DFT results

compound  space group  theory  calculated band gap E_g [eV]  lab value
tetragonal CaMg8Al4  I4/mmm  DFT (r2SCAN)  0.00  -
monoclinic BaMo3(BO3)4  C2  hybrid DFT (HSE06)  1.03  -
orthorhombic Sr2Ta2O7  Cmcm  GW (G0W0 from r2SCAN)  5.07  band gap = 4.5 eV
Ba4CaTi5O15  P4/mmm  DFT (r2SCAN)  2.16  -
rhombohedral NaLiCd2Cl6  R3  hybrid DFT (HSE06)  4.48  -
Y6GaSe3S2  C2/m  DFT (r2SCAN)  0.00  -
orthorhombic Cs2LiPuI5  Cmc21  r2SCAN+U  0.53  -
orthorhombic RbTaMoO6  Imma  hybrid DFT (HSE06)  3.46  -
Rb3Ag2CaCl9  P-3m1  hybrid DFT (HSE06)  0.00  -
orthorhombic TlWSbO6  Ima2  hybrid DFT (HSE06)  4.17  -
tetragonal CsNa2CrO4  I-42m  hybrid DFT (HSE06)  2.53  -
monoclinic LaMg3Pd2  C2/m  DFT (r2SCAN)  0.00  -
CrTi3V2(PO4)6  R3  hybrid DFT (HSE06)  1.63  -
monoclinic Li2UTe3  C2/m  hybrid DFT (HSE06)  1.59  -
monoclinic KAgMgCl4  P21/m  hybrid DFT (HSE06)  4.76  -
C13H16O3Si  Cc  hybrid DFT (HSE06)  3.90  -